First-principles data

With DFT-r2SCAN, we obtain for IrMoO5 [No. 38] (-0.8% (001) biaxial strain) a density of states within about 0.2 eV of the Fermi level of 0.235 states/eV per atom.
Calculations on MnFeGaAs [No. 4] (+2.25% (010) biaxial strain) with DFT (LDA) yield a density of states within about 0.2 eV of the Fermi level of 0.692 states/eV per atom, a spin polarisation near the Fermi level of -54.41 %, a largest spin moment on one atom of 2.167 μB, an energy relative to the unstrained cell of 11.27 meV/atom and a mean in-plane stress, positive in tension of 5.996 GPa.
With optB88-vdW, we obtain for TiTaRu2 [P4/mmm] (+2% biaxial strain in the (110) plane, other dimensions held) a density of states within about 0.2 eV of the Fermi level of 0.826 states/eV per atom and a mean Fermi velocity of 3.423 10⁵ m/s.
With DFT-PBE, we obtain for Ni3Pd [Fm-3m] (at 8 GPa) a density of states within about 0.2 eV of the Fermi level of 1.497 states/eV per atom, a spin polarisation near the Fermi level of -59.96 % and a largest spin moment on one atom of 0.634 μB.
Calculations on Na4SrCS [No. 187] with DFT-PBEsol yield a density of states within about 0.2 eV of the Fermi level of 0.189 states/eV per atom.
With PW91, we obtain for ZrNbGeSi [R3m] a density of states within about 0.2 eV of the Fermi level of 0.592 states/eV per atom and a mean Fermi velocity of 3.541 10⁵ m/s.
With DFT-PBEsol, we obtain for Fe4CoPt5 [No. 123] a density of states within about 0.2 eV of the Fermi level of 0.744 states/eV per atom, a spin polarisation near the Fermi level of -42.42 % and a largest spin moment on one atom of 2.878 μB.
Calculations on TaNbN2 [No. 44] with MS2 (remark: doubtful) yield a density of states within about 0.2 eV of the Fermi level of 0.044 states/eV per atom.
Calculations on a 2D sheet of Fe2SbPSe6 (constrained to the Mn2SbPSe6 lattice) with DFT-PBE yield a density of states within about 0.2 eV of the Fermi level of 0.755 states/eV per atom, a spin polarisation near the Fermi level of -81.79 % and a largest spin moment on one atom of 0.892 μB.
With DFT-PBE, we obtain for CoCu [No. 12] a density of states within about 0.2 eV of the Fermi level of 0.981 states/eV per atom, a mean Fermi velocity of 2.615 10⁵ m/s, a spin polarisation near the Fermi level of -65.40 % and a largest spin moment on one atom of 1.596 μB.
With DFT-r2SCAN, we obtain for NaAsTe2 [No. 127] a density of states within about 0.2 eV of the Fermi level of 0.702 states/eV per atom.
Calculations on GaBAsSb [No. 25] with rSCAN (remark: doubtful) yield a density of states within about 0.2 eV of the Fermi level of 0.035 states/eV per atom.
With DFT-PBE, we obtain for TaMoIn6 [P4/mmm] (+1.5% biaxial strain in the (100) plane, other dimensions held) (remark: doubtful) a density of states within about 0.2 eV of the Fermi level of 0.313 states/eV per atom and a spin polarisation near the Fermi level of 23.95 %.
With DFT-r2SCAN, we obtain for δ-AuSn [No. 194] a density of states within about 0.2 eV of the Fermi level of 0.311 states/eV per atom and a mean Fermi velocity of 11.88 10⁵ m/s.
With DFT-PBEsol, we obtain for Au4CuIn2Sn [No. 25] (under 12 GPa pressure) a density of states within about 0.2 eV of the Fermi level of 0.302 states/eV per atom.
With DFT-PBEsol, we obtain for PbSi3 [No. 160] (constrained to the SnSi3 lattice) a density of states within about 0.2 eV of the Fermi level of 0.127 states/eV per atom.
Calculations on Ti2PtCu [P4/mmm] with DFT-PBE yield a density of states within about 0.2 eV of the Fermi level of 1.132 states/eV per atom and a mean Fermi velocity of 2.824 10⁵ m/s.
Calculations on IrO2 [No. 225] (constrained to the HfO2 lattice) with DFT-PBEsol yield a density of states within about 0.2 eV of the Fermi level of 0.466 states/eV per atom, a mean Fermi velocity of 4.694 10⁵ m/s, an elastic constant C11 of 423.9 GPa, an elastic constant C12 of 126.0 GPa, an elastic constant C44 of -28.81 GPa and a largest spin moment on one atom of 0.000 μB.
With SCAN, we obtain for Sn2Ge5Si [No. 160] (-1% (0001) biaxial strain) a density of states within about 0.2 eV of the Fermi level of 0.149 states/eV per atom.
With DFT-r2SCAN, we obtain for FePt2Ni5 [No. 123] (+1.5% (001) biaxial strain) a density of states within about 0.2 eV of the Fermi level of 0.920 states/eV per atom, a spin polarisation near the Fermi level of -67.20 % and a largest spin moment on one atom of 3.246 μB.
With GFN1-xTB (tight binding), we obtain for SiGe2C [No. 115] (+1% uniaxial deformation along [100]) a density of states within about 0.2 eV of the Fermi level of 0.092 states/eV per atom, an energy relative to the unstrained cell of 0.622 meV/atom and a uniaxial stress, positive in tension of 1.131 GPa.
With DFT-PBEsol, we obtain for hcp Hf (+1% uniaxial deformation along [11-20]) a density of states within about 0.2 eV of the Fermi level of 0.796 states/eV per atom and a mean Fermi velocity of 3.976 10⁵ m/s.
With DFT (LDA), we obtain for rutile NbO2 a density of states within about 0.2 eV of the Fermi level of 0.516 states/eV per atom.
With DFT-r2SCAN, we obtain for WN [No. 194] (+1.5% (0001) biaxial strain) a density of states within about 0.2 eV of the Fermi level of 0.300 states/eV per atom, an energy relative to the unstrained cell of 10.95 meV/atom and a mean in-plane stress, positive in tension of 11.58 GPa.